First-principles data

MgAg2Cd (Fm-3m), (110) surface, 4.7 Å film; r2SCAN (remark: doubtful); DOS within ~0.2 eV of EF: 0.467 states/eV per atom
Ge5C3 (Cm); PBEsol; cell length a: 10.92 Å; b-axis lattice constant: 3.364 Å; lattice parameter c: 6.321 Å; volumetric mass density: 5.760 g/cm^3; average nearest-neighbor distance: 1.902 Å; conventional-cell β: 97.38 °